Computed values

With AM05, we obtain for CoCu in P4/mmm a net magnetic moment μ of 0.86 μ_B/atom.